First-principles data

When a Ga atom (bonded to 4 O; 3.19 Å from the defect) at an O vacancy holding one H (charge -1; as H on metal; the missing O was bonded to 3 In and 1 Zn; nearest metals Zn at 1.6 Å, In at 1.9 Å, In at 2.4 Å, In at 2.4 Å and Ga at 3.5 Å) in InGaZnO4 in the amorphous state is calculated with DFT-r2SCAN (remark: such values missed their lab check; a learned potential made the glass; metals trap two of the electrons, and in HSE06 such forms are almost never as stable as charge +1), the ⁷¹Ga QCC (C_Q) is -13.5 MHz and the asymmetry η_Q of the quadrupole coupling tensor is 0.73.
We ran HSE06 on r2SCAN geometries on a Ga atom (bonded to 4 O; 3.43 Å from the defect) at an O vacancy holding one H (charge +1; as H on metal; the missing O was bonded to 3 Ga; nearest metals Ga at 1.9 Å, Ga at 2.1 Å, Ga at 2.3 Å, In at 3.0 Å and Ga at 3.4 Å) in amorphous ternary oxide containing indium and gallium in a mole ratio of 1 to 5 (remark: such values missed their lab check; a learned potential made the glass) and found that its ⁷¹Ga QCC (C_Q) is 12.9 MHz.
We ran LAK on r2SCAN geometries on a Ga atom (bonded to 4 O; 2.62 Å from the defect) at interstitial H (charge -1; as a hydroxyl; nearest metals Ga at 2.5 Å, Ga at 2.6 Å, In at 2.7 Å, In at 2.7 Å and In at 2.8 Å) in amorphous oxide with a metal composition of In:Ga:Zn = 2:1:1 (remark: such values missed their lab check; a learned potential made the glass; metals trap two of the electrons, and in HSE06 such forms are almost never as stable as charge +1; includes a lasting rearrangement of the glass) and found that its ⁷¹Ga QCC (C_Q) is 11.5 MHz.
When a Ga atom (neighbours O at 1.86, 1.90, 1.94 and 2.10 Å; H at 1.67 Å; nearest metal Ga at 2.99 Å; 1.67 Å from the defect) at an O vacancy holding two H (charge +2; as one H on metal and a hydroxyl; the missing O was bonded to 1 In and 2 Ga; nearest metals Ga at 1.6 Å, Ga at 2.0 Å, In at 2.6 Å, Ga at 3.2 Å and Ga at 3.3 Å) in amorphous oxide with a metal composition of In:Ga:Zn = 1:4:1 is calculated with HSE06 on r2SCAN geometries (remark: such values missed their lab check; a learned potential made the glass), the ⁷¹Ga QCC (C_Q) is -16.8 MHz and the asymmetry η_Q of the quadrupole coupling tensor is 0.40.
When a Ga atom (bonded to 4 O at 1.80 to 1.85 Å) (the lower in coupling of 2 such) in amorphous In-Ga-Zn oxide (In:Ga:Zn = 1:2:1) (defect-free, quenched sample 3) is calculated with HSE06 on r2SCAN geometries (remark: such values missed their lab check; a learned potential made the glass), the ⁷¹Ga QCC (C_Q) is -12.3 MHz.
When a Ga atom (bonded to 4 O; 3.07 Å from the defect) at an O vacancy holding one H (charge -1; as H on metal; the missing O was bonded to 1 In and 2 Ga; nearest metals Ga at 1.6 Å, Ga at 2.2 Å, In at 2.5 Å, Ga at 2.7 Å and Ga at 3.5 Å) in amorphous oxide with a metal composition of In:Ga:Zn = 2:3:1 is calculated with DFT-r2SCAN (remark: such values missed their lab check; a learned potential made the glass; it may ionize in a larger cell; metals trap two of the electrons, and in HSE06 such forms are almost never as stable as charge +1), the ⁷¹Ga QCC (C_Q) is -25.9 MHz and the asymmetry η_Q of the quadrupole coupling tensor is 0.82.
When a Ga atom (bonded to 5 O; 2.83 Å from the defect) at interstitial H (charge -1; as H on metal; nearest metals Ga at 1.6 Å, Ga at 2.5 Å, Ga at 2.6 Å, Ga at 2.8 Å and Ga at 3.7 Å) in amorphous Ga2O3 is calculated with HSE06 on r2SCAN geometries (remark: such values missed their lab check; a learned potential made the glass; usually not the lowest form at this charge; includes a lasting rearrangement of the glass; the sign means little, as η is near 1), the ⁷¹Ga QCC (C_Q) is 20.3 MHz.
We ran HSE06 on r2SCAN geometries on a Ga atom (bonded to 4 O; 3.63 Å from the defect) at interstitial H (charge -1; as H on metal; nearest metals Zn at 1.6 Å, Zn at 1.9 Å, Ga at 2.2 Å, Ga at 3.0 Å and Ga at 3.1 Å) in amorphous ternary oxide containing gallium and zinc in a mole ratio of 1 to 1 (remark: such values missed their lab check; a learned potential made the glass; usually not the lowest form at this charge) and found that its ⁷¹Ga QCC (C_Q) is -8.8 MHz.
We ran LAK on r2SCAN geometries on a Ga atom (bonded to 5 O; to 4 O without the defect; 2.53 Å from the defect) at interstitial H (charge -1; as a hydroxyl; nearest metals Ga at 2.5 Å, Ga at 2.5 Å, Ga at 2.5 Å, In at 2.5 Å and Ga at 3.1 Å) in amorphous ternary oxide containing indium and gallium in a mole ratio of 1 to 1 (remark: such values missed their lab check; a learned potential made the glass; metals trap two of the electrons, and in HSE06 such forms are almost never as stable as charge +1; includes a lasting rearrangement of the glass) and found that its ⁷¹Ga QCC (C_Q) is -10.1 MHz.
We ran LAK on r2SCAN geometries on a Ga atom (bonded to 4 O; 3.24 Å from the defect) at an O vacancy holding one H (charge -1; as H on metal; the missing O was bonded to 1 Ga and 2 Zn; nearest metals Zn at 2.0 Å, Zn at 2.0 Å, Ga at 2.1 Å, In at 2.6 Å and Ga at 3.3 Å) in amorphous In-Ga-Zn oxide (In:Ga:Zn = 5:1:3) (remark: such values missed their lab check; a learned potential made the glass; metals trap two of the electrons, and in HSE06 such forms are almost never as stable as charge +1) and found that its ⁷¹Ga QCC (C_Q) is -9.7 MHz.
When a Ga atom (bonded to 4 O; 3.93 Å from the defect) at an O vacancy holding one H (charge +1; as H on metal; the missing O was bonded to 2 Ga and 1 Zn; nearest metals Ga at 1.7 Å, Zn at 1.9 Å, Ga at 2.1 Å, Ga at 2.9 Å and In at 3.5 Å) in amorphous oxide with a metal composition of In:Ga:Zn = 1:3:2 is calculated with HSE06 on r2SCAN geometries (remark: such values missed their lab check; a learned potential made the glass), the ⁷¹Ga QCC (C_Q) is -17.8 MHz.
We ran HSE06 on r2SCAN geometries on a Ga atom (bonded to 4 O at 1.80 to 1.98 Å) in amorphous oxide with a metal composition of In:Ga:Zn = 2:2:1 (pristine, quenched model 3) (remark: such values missed their lab check; a learned potential made the glass) and found that its ⁷¹Ga QCC (C_Q) is 29.4 MHz.
When a Ga atom (bonded to 4 O at 1.79 to 1.89 Å) in amorphous oxide with a metal composition of In:Ga:Zn = 4:2:3 (pristine, quenched model 6) is calculated with LAK on r2SCAN geometries (remark: such values missed their lab check; a learned potential made the glass), the ⁷¹Ga QCC (C_Q) is 16.4 MHz.
When a Ga atom (bonded to 4 O; to 5 O without the defect; 2.16 Å from the defect) at an O vacancy holding two H (charge +2; as one H on metal and a hydroxyl; the missing O was bonded to 1 In and 2 Ga; nearest metals Ga at 1.8 Å, In at 2.1 Å, Ga at 2.2 Å, In at 3.3 Å and Ga at 3.6 Å) in amorphous In-Ga oxide (In:Ga = 1:2) is calculated with DFT-r2SCAN (remark: such values missed their lab check; a learned potential made the glass; the structure isn't a minimum in HSE06), the ⁷¹Ga QCC (C_Q) is -23.4 MHz and the asymmetry η_Q of the quadrupole coupling tensor is 0.71.